Calculated properties

zinc-blende aluminum antimonide(110), 8.8 Å thick film
functional: SCAN
ionization potential: 5.09 eV
experimental value: ionisation energy = 5.22 eV (single crystal, (110) face, 2e+17 carriers per cm³, 300 K, p-type, photoemission threshold)

rhombohedral CsGeBr3 (R3m), (11-20) surface, 12.0 Å film
functional: PBE0@PBE
ionization potential: 6.54 eV

ordered MgS$_{0.5}$Se$_{0.5}$(11$\bar{2}$0) (R3m, #160), 18.2 Å thick film
functional: PW91
ionization potential: 6.24 eV

ordered In$_{0.4}$Ga$_{0.4}$Al$_{0.2}$P(11$\bar{2}$0) (R3m, #160), 6.0 Å thick film
functional: PBEsol
ionization potential: 5.40 eV

CrAlO$_2$Cl$_2$ (Pmm2, #25), two-dimensional crystal, thickness of 2 layers
functional: PBE
remark: doubtful
ionization potential: 6.00 eV

Li$_3$Cl$_2$I(100) (I4/mmm, #139), 9.7 Å thick film
functional: PBEsol
remark: doubtful: the cell's symmetry or starting geometry may have kept it from a lower structure
ionization potential: 4.96 eV

Ga2SeS (P3m1), sheet, 4 layers
functional: RPBE+D3
ionization potential: 5.26 eV

ordered Al$_{0.5}$Ga$_{0.5}$N(10$\bar{1}$0) (R$\bar{3}$m, #166), 4.3 Å thick film
functional: PBE
ionization potential: 3.90 eV